We ran revTPSS on AuIr$_2$Zr in P4/mmm, tetragonal (-2% [001] uniaxial strain) and found that its density of states within about 0.2 eV of the Fermi energy is 0.727 states/eV per atom and its average v$_F$ is 3.523 10⁵ m/s.

We ran DFT-r2SCAN on Fe$_7$Ni$_3$ in C2/m, monoclinic and found that its density of states within about 0.2 eV of the Fermi energy is 0.734 states/eV per atom, its spin polarisation of the electronic states near the Fermi level is -66.23 % and its max. atomic spin moment m$_s$ is 2.826 μB.

We ran DFT (LDA) on Pd$_2$V in Immm, orthorhombic and found that its density of states within about 0.2 eV of the Fermi energy is 0.847 states/eV per atom and its average v$_F$ is 3.941 10⁵ m/s.

When CoTa$_2$ in I4/mcm, tetragonal is calculated with DFT-HSE06, the density of states within about 0.2 eV of the Fermi energy is 0.652 states/eV per atom.

When Cr$_2$MoTe$_6$ in C2/m, monoclinic is calculated with r²SCAN+rVV10 (remark: doubtful), the density of states within about 0.2 eV of the Fermi energy is 0.401 states/eV per atom, the spin polarisation of the electronic states near the Fermi level is -7.69 % and the max. atomic spin moment m$_s$ is 2.958 μB.

When Cr$_3$Ni$_2$Y in P6/mmm, hexagonal is calculated with DFT-r2SCAN, the density of states within about 0.2 eV of the Fermi energy is 1.335 states/eV per atom.

We ran r²SCAN-L on F$_6$NO$_2$Pt in Cmmm, orthorhombic (+1.6% [010] uniaxial strain) and found that its density of states within about 0.2 eV of the Fermi energy is 0.628 states/eV per atom, its spin polarisation of the electronic states near the Fermi level is -85.31 % and its max. atomic spin moment m$_s$ is 0.411 μB.

We ran DFT-r2SCAN on Ag$_3$Co$_4$ in R$\bar{3}$m, rhombohedral (constrained to the Co$_4$Cu$_3$ lattice) and found that its density of states within about 0.2 eV of the Fermi energy is 0.416 states/eV per atom, its spin polarisation of the electronic states near the Fermi level is -45.16 % and its max. atomic spin moment m$_s$ is 1.805 μB.

We ran r²SCAN+SOC on TiMoGe2Si2 in F222 and found that its density of states within about 0.2 eV of the Fermi energy is 0.334 states/eV per atom.

When AsSc$_4$Se$_4$ in C2/m, monoclinic (constrained to the Sc$_4$AsTe$_4$ lattice) is calculated with rVV10, the density of states within about 0.2 eV of the Fermi energy is 0.430 states/eV per atom.

We ran OFR2 on Cr$_2$Rh$_3$ in I4/mmm, tetragonal (strained +2.25% in shear between [110] and [001]) and found that its density of states within about 0.2 eV of the Fermi energy is 0.982 states/eV per atom.

We ran DFT-r2SCAN on AgCu8 in P-31m (remark: doubtful: the k-mesh, or the interpolation on it, may be too coarse) and found that its density of states within about 0.2 eV of the Fermi energy is 0.250 states/eV per atom.